DFT results

We ran r²SCAN on Zn5SeS4 [I-4m2] and found that its energy separation between the two highest valence bands is 0.00 eV.